Q: What does harmonic transition-state theory on r2SCAN+rVV10//rev-vdW-DF2 give for the reaction Ir(EtCp)(cod)* → Ir(cyclo[CCH2CH2CHCHCH2CH2CH])(EtCp)* + H* on Ir(211) precovered with 1.1 (EtCp) per nm² (1.82 nm² cell, cod: 1,5-cyclooctadiene) (remark: the same calculation in rev-vdW-DF2 missed its lab check on clean surfaces' barriers; the barrier may be far too high, as the path may not begin at the reactant's lowest pose; the layer rearranges into a higher form than its reference, and a lower one may exist; the search may have missed a lower arrangement of the layer; any barrier to entering the layer is left out; may be too fast, as any rise to the separated fragments isn't counted)?
A: The log10 of the unblocked reaction probability per gas-surface encounter at 300 °C (no blocking by the layer) is 0.0.

Task: estimate the PBEsol ΔSCF on r2SCAN+rVV10 geometries result for an O atom (bonded to N, and to Cu of the surface) of intact adsorbed N2O on bare Cu(100) slab (0.99 nm⁻² coverage) (remark: not checked against measurements; at best metastable, as a reacted form is lower).
Answer: O 1s binding energy shift relative to O bonded to N in gas-phase N2O (work function of the adsorbate-free surface added) -6.77 eV

Task: estimate the PBEsol on r2SCAN+rVV10 geometries result for a shorted metal/ferroelectric/metal capacitor with a tetragonal BaTiO3 (001) film (space group P4mm) between a SrO-ended SrRuO3(001) bottom contact and an Al(001) top contact (film of 17 cation planes, TiO2-terminated on both sides, cubic SrRuO3 perovskite and fcc aluminum adopting the film's in-plane lattice, abrupt single-domain model, polarized away from the top interface by spontaneous reversal from the opposite polarity) (remark: the same calculation in HSE06 missed its lab check; an electrode reconstructed; carriers spilled into the film in r2SCAN+rVV10, so barriers and fields reflect a pinned band edge, not the interface).
Answer: n-type SBH (polarization away from the interface) -0.32 eV, n-type SBH (polarization into the interface) 0.04 eV, hole Schottky barrier height with polarization pointing away from the interface 2.15 eV and p-type Schottky barrier with polarisation pointing towards the interface 1.80 eV

Q: What does r2SCAN on HSE06 geometries give for the (In_Ge + V_Ge) complex in germanium (at the measured lattice, charge 0, spin 1/2, about C2h symmetry, nucleus: Ge with 3 Ge at 2.46 to 2.50 Å and 1 In at 2.87 Å, with the most spin, mean of 2 alike) (remark: probably depends on the cell's size; sensitive to the k-mesh)?
A: The spin density integrated over the atom's Voronoi cell is 0.132 electrons.

Task: estimate the r2SCAN + Landauer transport result for the Sn-decorated Σ7(321)/[-111] STGB in fcc-Rh (substitutional solute on the Rh site, 1.23 atoms nm⁻²) (remark: this method missed its lab check on pure metals' clean boundaries; may not be converged).
Answer: excess specific resistance relative to the clean boundary 0.027 fΩ m², RA 0.531 fΩ m², mean probability of electron backscattering at the interface 55.1 % and conductance per area from the Landauer formula 1.038 ×10¹⁵ S/m²

Q: What does RPBE give for hafnium monocarbide (Fm-3m, #225) (under [111] uniaxial tensile stress) (remark: not checked against measurements; in r2SCAN an instability sets in before the peak)?
A: The nominal tensile strain at the stress maximum is 35 %.

Task: estimate the rev-vdW-DF2 result for an ordered monolayer of the thiol C18H38S (R-SH → RS* + H*, R = octadecyl, H* on a surface anion) on bare m-ZrO2(001) surface (3.73 molecules per square nanometre, with 1 in the computational cell).
Answer: tail gauche bond count 0 per cell, mean number of surface anchoring bonds 2 per molecule and mean molecule–substrate sulfur–zirconium bond distance 2.79 Å

Q: What does RPBE on rescaled r2SCAN geometries give for an isolated 0.37 nm thick (10-10) slab of tantalum disilicide (P6222, #180) (5 atomic layers, symmetric Si termination, as-cut d12 = 0.66 Å to the subsurface Si layer) (remark: not checked against measurements)?
A: The per-atom excess energy E_exc vs. bulk (0 K, extra atoms vs. diamond Si) is 0.747 eV atom⁻¹ and the nominal-area surface energy γ (0 K, excess atoms at the chemical potential of bulk Si in the diamond structure) is 1.50 J m⁻².

Q: What does r²SCAN give for a Ga atom (bonded to 5 O; 3.35 Å from the defect) at interstitial H (charge +1; as a hydroxyl; nearest metals Zn at 2.5 Å, In at 2.7 Å, Zn at 2.7 Å, In at 2.8 Å and Ga at 3.1 Å) in amorphous In-Ga-Zn-O (In:Ga:Zn = 2:3:1) (remark: such values missed their lab check; a learned potential made the glass; includes a lasting rearrangement of the glass)?
A: The ⁷¹Ga quadrupole coupling C_Q (eQV_zz/h) is -12.6 MHz and the quadrupole asymmetry parameter η is 0.51.

Q: What does HSE give for the (Mg_Ga + Zn_Ga) complex in beta-gallia (charge 0, spin 1, on the Ga site with 4 O at a mean 1.84 Å and the Ga site with 6 O at a mean 2.00 Å, about C1 symmetry, nucleus: O with 1 Ga at 1.89 Å, 1 Zn at 1.98 Å and 1 Mg at 2.07 Å, with the most spin) (remark: the ground state is unsure)?
A: The principal component of A(¹⁷O) with the smallest absolute value is 30.9 MHz, the ¹⁷O principal hyperfine coupling constant (middle by magnitude) is 31.7 MHz, the ¹⁷O principal hyperfine coupling constant (largest in magnitude) is -152 MHz and the A_iso^core(¹⁷O) is 52.1 MHz.

Q: What does PBEsol ΔSCF on r2SCAN+rVV10 geometries give for a surface Hf atom (bonded to 3 O and 4 F, and to F of the adsorbate; 2.2 Å below the adsorbate-free surface's top heavy atom) beside intact adsorbed WF6 on fluorinated monoclinic HfO2(-111), with 18.3 F per nm² (coverage 0.76 per nm²) (remark: its lab check passed, but had no case like this; the surface is metastable, as it has a lower form; its calibration, in a metal, may not carry over; a bond of the surface opens; less sure for a transition metal in a compound)?
A: The Hf 4f7/2 core ionization energy (relative to the vacuum level of the surface with no adsorbate, calibrated using one experimental peak) is 24.33 eV.

Task: estimate the PBEsol on HSE06 geometries result for the Re_Ga defect in gallium(III) nitride (charge +1, spin 1/2, about Cs symmetry, nucleus: Ga with 4 N at 1.94 to 1.97 Å, 3.34 Å from the atom with the most spin).
Answer: nuclear quadrupole coupling constant (NQCC) of gallium-69 -4.02 MHz and spin density integrated over the atom's Voronoi cell 0.003 electrons

Q: What does ωB97X-D3(BJ) give for the reactant complex of the gas-phase abstraction Ni(tmeda)Cl2 + F → Ni(CH3N(CH3)CH2CHN(CH3)CH3)Cl2 + HF (doublet; tmeda: tetramethylethylenediamine) (remark: spin-contaminated)?
A: The d(C–H) for the bond broken by the reaction is 1.10 Å, the MBO(C–H) for the bond broken during the reaction is 0.91, the r(F–H) for the bond made in the reaction is 2.33 Å and the Mayer bond order of the F–H bond formed in the reaction is 0.00.

Q: What does PBEsol on HSE06 geometries give for the (Ta_Hf + Y_Zr) complex in ordered Hf0.5Zr0.5O2 (Pc, #7) (polar orthorhombic phase, Hf and Zr in alternate (001) planes, charge -1, spin 1/2, about C1 symmetry, nucleus: O with 1 Hf at 2.09 Å, 2 Zr at 2.17 to 2.21 Å and 1 Ta at 2.27 Å, 2.27 Å from the atom with the most spin)?
A: The Fermi contact hyperfine coupling a_iso of ¹⁷O is 0.82 MHz, the axial component of the ¹⁷O hyperfine tensor, (A∥ − A_iso)/2 is -3.57 MHz, the ¹⁷O CQ is -0.67 MHz and the spin density integrated over the atom's Voronoi cell is 0.039 electrons.

Task: estimate the HSE result for an O vacancy near the HfO2-on-Si(001) interface after F addition to the defect (a-HfO2, 1.1 Å from interface 1 = upper Si(001) surface in contact with HfO2) (remark: one site in one model; this method missed its lab check).
Answer: isotropic 29Si hyperfine parameter at the most spin-polarized atom in charge state 0 -310.0 MHz

Q: What does r²SCAN give for the (As_Si + N_i) complex in 4H-silicon carbide (P63mc, #186) (4H polytype, charge 0, C1 symmetry, atom: the defect's N, with 1 C and 3 Si as neighbours)?
A: The single-atom spring constant k_max along the stiffest direction with all other atoms clamped is 63.3 eV/Å², the middle eigenvalue of the on-site force-constant matrix with all other atoms held fixed is 23.3 eV/Å² and the smallest eigenvalue of the on-site force-constant matrix with all other atoms held fixed is 6.65 eV/Å².

Q: What does PBE0-D3(BJ)/SMD//B3LYP-D4 give for Si-Si bond cleavage in SiH(SiH3)(OH)-SiH3 (a cluster model of silicon) by NH2O⁻ in aqueous solution (3 extra explicit H2O, [etchant] = 1 M, associative pathway) (remark: this method missed its lab check)?
A: The Gibbs energy change ΔG for forming the prereaction complex from the separated reactants at 25 °C is -19.0 kJ mol⁻¹, the free energy of TS1 (Si–O formation with H transfer) relative to the isolated reactants at 25 °C is 14.9 kJ mol⁻¹, the ΔG of the first intermediate (adduct) vs. separated reactants at 25 °C is -5.8 kJ mol⁻¹, the free energy of the second transition state (Si–Si bond breaking) with respect to the isolated reactants at 25 °C is 23.0 kJ mol⁻¹, the Gibbs energy of the 2nd intermediate with respect to the infinitely separated reactants at 25 °C (bond ruptured, new group attached to the centre) is 3.6 kJ mol⁻¹ and the relative Gibbs energy of the third transition state (hydrogen transfer, 25 °C, separated reactants = 0) is 2.2 kJ mol⁻¹.

Task: estimate the PBEsol on r2SCAN geometries result for Mn migration by the interstitial mechanism in Ta (P42/mnm) (remark: the same calculation in r2SCAN missed its lab check).
Answer: height of the highest saddle point above the substitutional configuration of the diffusing atom 3.01 eV

Q: What does LAK on r2SCAN geometries give for an In atom (neighbours O at 2.17, 2.18, 2.20 and 2.30 Å; nearest metal Zn at 3.07 Å; 5.39 Å from the defect) with the most spin in its sphere at an O vacancy (charge +1; the missing O was bonded to 1 In, 1 Ga and 2 Zn; nearest metals Ga at 2.0 Å, In at 2.1 Å, Zn at 2.7 Å, Zn at 2.8 Å and In at 3.3 Å) in low-density a-InGaZnO4 (ρ = 4.75 g/cm³) (remark: a learned potential made the glass; this form is never the stable one in HSE06)?
A: The s-orbital spin population in the atom's PAW sphere is 0.119 electrons, the np↑ − np↓ within the atomic PAW sphere is 0.047 electrons and the spin-up minus spin-down d occupation in the atom's PAW sphere is 0.005 electrons.

Q: What does HSE06 on r2SCAN geometries give for an O atom (bonded to 3 Ga; 2.44 Å from the defect) at an O vacancy (charge 0; the missing O was bonded to 1 Ga and 3 Zn; nearest metals Zn at 1.2 Å, Ga at 1.4 Å, Zn at 3.0 Å, Zn at 3.2 Å and Ga at 3.2 Å) in amorphous In-Ga-Zn oxide (In:Ga:Zn = 1:3:2) (remark: such values missed their lab check; a learned potential made the glass; includes a lasting rearrangement of the glass)?
A: The ¹⁷O quadrupolar coupling constant C_Q is 4.90 MHz.

Q: What does r²SCAN give for a regular Si-Si bond with added NH near the interface of SiO2 on Si0.75Ge0.25(001) strained to Si (1.6 angstroms inside the Si0.75Ge0.25 from interface 1) (remark: one site in one model; a lower structure may be missing; not checked against measurements)?
A: The passivation energy with atoms taken from or released to N2 and H2 molecules, EF at mid-gap of Si0.75Ge0.25 (negative exothermic) is -1.34 eV and the passivation reaction energy (negative if exothermic) from NH3, releasing H2 (Fermi level at mid-gap of Si0.75Ge0.25) is -0.35 eV.

Task: estimate the r²SCAN result for W replacing Si at the Σ5 (310) symmetric tilt boundary about [001] in fluorite-structured NiSi2 (1 solute atom per 0.92 nm²) (remark: not checked against measurements; the solute relaxes over 1 Å off that site).
Answer: segregation energy from its most stable form, off the lattice sites beside an empty Si site, in bulk NiSi2 (negative if bound) (most stable site) -0.72 eV

Q: What does optB88-vdW//rev-vdW-DF2 give for the dissociation of adsorbed SiHCl3 into adsorbed SiHCl2 and Cl on Ni/Si-terminated NiSi(111) with 7.8 preadsorbed Ni atoms per nm² (in-plane cell area 1.16 nm²) (remark: the same calculation in rev-vdW-DF2 missed its lab check on clean surfaces' barriers; the clean surface was searched harder than the layer; only an estimate, as no saddle converged; it binds differently on the clean surface)?
A: The transition-state destabilization relative to the clean surface, both energies referenced to the gas (positive = less stable) is -1.64 eV.

Q: What does r²SCAN give for an O atom (of a hydroxyl; neighbours In at 2.14 Å (which has 6 O), In at 2.20 Å (5 O), In at 2.39 Å (6 O); H at 0.974 Å; 0.97 Å from the defect) at an O vacancy holding two H (charge +2; as one H on metal and a hydroxyl; the missing O was bonded to 2 In and 1 Ga; nearest metals Ga at 1.8 Å, In at 2.0 Å, In at 2.3 Å, In at 3.2 Å and In at 3.5 Å) in amorphous In-Ga-Zn-O (In:Ga:Zn = 10:1:1) (remark: not checked against measurements; a learned potential made the glass; without the cell's charged background, about 0.2 eV higher per unit of positive charge; with the core hole its sign may differ)?
A: The initial-state O 1s core-level binding energy shift relative to the O average in the defect-free film is 0.95 eV and the defect-induced initial-state shift in the O 1s binding energy of the same atom is 1.60 eV.